First-principles data

Li₄Mn₂Br₇Cl (space group Imm2, orthorhombic), dopant pair: middle; GGA-PBEsol; total spin magnetic moment of the cell 20 μB; largest atomic spin magnetic moment 4.475 μB; pair interaction energy (negative = attractive) -0.013 eV
Pt₆Ni₅Zn (001) surface (space group Immm, orthorhombic), 5.7 Å thick; r2SCAN meta-GGA (remark: doubtful); specific surface energy 2.3 J/m2
Rh₆Al₆SiGe₂ (space group R-3, rhombohedral); HISS; volume per atom 15 A^3/atom
CuZn2Al (space group Pmmn), (100) surface, 4.3 Å film; GGA-PBEsol (remark: doubtful); workfunction 4.5 eV
Ni₆Cu₅Al (space group Immm, orthorhombic), Ag at the Cu position (site 3 of 3), 1 of 15 replaced; SOGGA; mean density of states in a window of roughly ±0.4 eV centred on E_F 1.144 states/eV per atom
NbRhCuIn (space group F-43m), Hf substituting for Nb, 1 in 8; r2SCAN meta-GGA; unit-cell parameter a 6.333 Å; average nearest-neighbor distance at the 8-coordinate dopant site 2.783 Å; atomic volume change ΔΩ/Ω_0 0.589 %
WGeAs (space group C2/m, monoclinic); BEEF-vdW; computed ε(lowest unoccupied) − ε(highest occupied) 0.000 eV
CoAu5In2 (space group Pm); GGA-PBEsol; volume per atom 17 A^3/atom
Zr3C2O (space group C2/m), (010) surface, 9.8 Å film; SevenNet-0 (machine-learned potential); specific surface energy 1.8 J/m2
TaTi3Si2Ge2 (space group Pmm2), Nb substituting for Ta, 1 in 4; r2SCAN+SOC (remark: doubtful: it includes the strain energy of another functional's geometry); substitutional energy -0.3 eV
BaCuZnAl (space group R3m, rhombohedral), neutral Cu vacancy, simulation box of 32 atoms; GGA-PBEsol; mean density of states in a window of roughly ±0.4 eV centred on E_F 0.574 states/eV per atom
Hf₂ZnC, (10-10)-cut slab, roughly 8 angstroms thick, using the ordered phase's crystallographic axes; GGA-PBEsol; unit-cell parameter a 3.232 Å; cell parameter along the b axis 14.10 Å; ⟨d_NN⟩ 2.299 Å; thickness between the outermost atoms 6.715 Å
CaMg4Sn3 (space group P4/mmm), Cd substituting for Mg, 12.5% Cd; HSE12s; mean density of states in a window of roughly ±0.4 eV centred on E_F 0.184 states/eV per atom
CoPt₄Cu₅ (001) surface (space group P-1, triclinic), 11.3 Å thick; PBEsol+DMFT; largest long-lived d-shell local moment in the paramagnetic state 1.756 μB; maximum instantaneous local moment of a d shell 1.950 μB
TiMo₅PtAl (space group Pmm2, orthorhombic), neutral Ti antisite on the Al site, simulation box of 32 atoms; GGA-PBEsol; mean density of states in a window of roughly ±0.4 eV centred on E_F 0.901 states/eV per atom
CsRhSe2 (space group P-3m1); SevenNet-0 (machine-learned potential) (remark: without LO-TO splitting); maximum zone-center phonon frequency (no LO-TO splitting) 165 cm⁻¹
Hf3Zr3Co4Si6 (space group Amm2), Ru substituting for Co (site 2 of 2), 1 in 12; HSE06 hybrid DFT (remark: doubtful: it includes the strain energy of another functional's geometry); substitutional energy -0.9 eV
BaPtSn₃ (space group I4mm, tetragonal), As at the Sn position (8-fold site), 1 of 15 replaced; optB88-vdW (remark: doubtful: it includes the strain energy of another functional's geometry); substitutional energy 0.1 eV
Mg₂In₉Sn (space group P4/mmm, tetragonal); TM; mean density of states in a window of roughly ±0.4 eV centred on E_F 0.440 states/eV per atom
In₂Al₂NP₃ (space group P3m1, trigonal); r2SCANh; computed ε(lowest unoccupied) − ε(highest occupied) 0.058 eV
MgNbCo₂ (110) surface (space group Fm-3m, cubic), 10.6 Å thick; HSE06 hybrid DFT (remark: doubtful: it includes the strain energy of another functional's geometry); specific surface energy 1.8 J/m2
NaHgPS₄ (100) surface (space group I-4, tetragonal), 12.7 Å thick; DFT-LDA (remark: doubtful: the cells may differ in a second way, such as a distortion that only some of them made, so their differences needn't come from the stated change); electron affinity (EA) 3.4 eV
Ba₃Al₂GeSi (100) surface (space group Imm2, orthorhombic), 10.7 Å thick; GGA-PBEsol; specific surface energy 0.9 J/m2
Ga7PAs2Sb4 (space group Cm), Si substituting for As (site 2 of 2), 1 in 6; DFT-LDA (remark: doubtful: it includes the strain energy of another functional's geometry); substitutional energy 1.0 eV